Simulation summary

MgO$_{6}$TeTi (P$\bar{3}$1c, #163) | r²SCAN | m$_{h}$ (∥ ab): 7.9 m₀ | effective mass of holes in the c direction: 2.9 m₀
CuAuS4 (P21/m) | r²SCAN | hole effective mass at 18° from the c axis: 0.71 m₀ | hole effective mass along the b axis: 1.2 m₀ | hole effective mass at 18° from the normal to the bc plane: 1.6 m₀
KPb$_{2}$InBr$_{6}$ (potassium lead indium bromide) (R3, #146) | r2SCAN+rVV10 | m$_{h}$ (∥ ab): 3.1 m₀ | effective mass of holes in the c direction: 2.1 m₀
Na4Dy3ScTe8 (R-3m) | r2SCAN+rVV10 | m$_{h}$ (∥ ab): 0.34 m₀ | effective mass of holes in the c direction: 2.5 m₀
HgGaAlTe$_{4}$ (mercury gallium aluminum telluride) (I$\bar{4}$, #82) | r2SCAN+rVV10 | m$_{h}$ (∥ ab): 0.61 m₀ | effective mass of holes in the c direction: 0.62 m₀
K$_{2}$Se$_{3}$ (potassium selenide) (Cmc2$_{1}$, #36) | r2SCAN+rVV10 | effective mass of holes in the c direction: 1.3 m₀ | effective mass of holes in the a direction: 1.5 m₀ | hole effective mass along the b axis: 7.4 m₀
PbInCl$_{3}$ (lead indium chloride) (R$\bar{3}$, #148) | r2SCAN+rVV10 | m$_{h}$ (∥ ab): 4.8 m₀ | effective mass of holes in the c direction: 2.4 m₀
C$_{4}$H$_{13}$N$_{3}$NiO$_{6}$V$_{2}$ (P$\bar{1}$, #2) | r2SCAN+rVV10 | hole mass m$_{h}$ at 14 degrees from [101]: 12 m₀ | effective mass of holes at 19° to the ac-plane normal: 30 m₀
F$_{6}$Ge$_{2}$Mn (C2/c, #15) | r2SCAN+U | hole mass m$_{h}$ at 20 degrees from [101]: 1.7 m₀ | hole effective mass along the b axis: 8.0 m₀ | hole mass m$_{h}$ at 8 degrees from [10$\bar{1}$]: 18 m₀
BaSr2S3 (P-3m1) | r2SCAN+rVV10 | m$_{h}$ (∥ ab): 0.94 m₀ | effective mass of holes in the c direction: 1.0 m₀
InSnVCl$_{6}$ (indium tin vanadium chloride) (P312, #149) | r2SCAN+U+rVV10 | m$_{h}$ (∥ ab): 3.3 m₀ | effective mass of holes in the c direction: 1.5 m₀
Na2Li2IrO4 (C2/m) | r²SCAN | m$_{h}$ at 6° to the (001) plane normal: 2.7 m₀ | hole effective mass along the b axis: 3.7 m₀ | hole effective mass m$_{h}$* at 6° from [100]: 37 m₀